[r²SCAN+rVV10] GeRh2Te2 in P6_3/mmc, no. 194: formation energy = -0.40 eV per atom
[PBE+U] Ni2MnF6 in P42/mnm: formation energy = -2.56 eV per atom
[DFT-PBE] BiLa4Pt5 in P4/m, no. 83, without spin polarization: formation energy = -1.07 eV per atom
[DFT-HSE06] Al2C5Na2Si3 in R3m, no. 160: formation energy = 0.05 eV per atom
[r²SCAN+rVV10] BeCMg in P4/nmm, no. 129: formation energy = 0.23 eV per atom
[DFT-r2SCAN] LuO8Ta2Tl in P2, no. 3: formation energy = -2.83 eV per atom
[r²SCAN+rVV10] AgGeInSe4 in I-4, no. 82: formation energy = -0.43 eV per atom
[DFT-PBE] AlGeLi in F-43m, no. 216: formation energy = -0.16 eV per atom
[DFT-PBE] Np3Pb2Ru4Zr3 in P4/mmm, no. 123: formation energy = -0.25 eV per atom
[DFT-r2SCAN] F6GdK3 in P2_1/c, no. 14: formation energy = -3.53 eV per atom
[DFT-r2SCAN] F8GePb in I4_1/amd, no. 141: formation energy = -2.29 eV per atom
[r²SCAN+rVV10] AgTe2Y in R-3m, no. 166: formation energy = -1.02 eV per atom
[r²SCAN+U] Co2O6OsSr in P-31c, no. 163: formation energy = -1.65 eV per atom
[r²SCAN+rVV10] ordered La2SnI0.5Cl1.5 in P3m1, no. 156: formation energy = -1.81 eV per atom
[r²SCAN+rVV10] Ca2K3Se8Y3 in Pm, no. 6: formation energy = -2.09 eV per atom
[r²SCAN0] Na2SiO3 (sodium metasilicate) in Cmc2_1, no. 36: formation energy = -2.59 eV per atom; vs measured: formation enthalpy -1554.9 kJ/mol (298 K)